Calculated properties

ordered YSe0.75S0.25 (No. 166) was studied in r2SCAN+rVV10, where its density equals 5.63 g/cm³, its energy above competing phases equals 7 meV/atom, its cohesive energy equals 5.67 eV/atom and its states at Fermi level equals 0.38 per eV per atom.
K2Ni2(SO4)3 (No. 198) was studied in r2SCAN+U, where its formation energy equals -1.75 eV per atom.
Within HSE06 hybrid DFT, Na6ZnO4 (No. 186) is found to have a computed least direct gap of 3.18 eV.
ordered Ba0.5Sr0.5Cu2O4 (No. 65) was studied in HSE06 hybrid DFT, where its volume equals 14.9 Å³ per atom.
WMo2Tc3Al (No. 123) was studied in r2SCAN meta-GGA, where its shear modulus equals 129 GPa and its Young's modulus equals 334 GPa.
Within r2SCAN meta-GGA, Mg2CdV2O8 (No. 14) is found to have a formation energy of -2.51 eV per atom.
As measured, VO2 (Pnma) has a density of 4 g/cm³ (paramontroseite, orthorhombic). Within r2SCAN+U, paramontroseite VO2 is found to have a density of 4.30 g/cm³, an energy above competing phases of 81 meV/atom and a states at Fermi level of 0.07 per eV per atom.
Within r2SCAN meta-GGA, Li2Cd (No. 180) is found to have a magnetic moment of 0.00 μB per atom.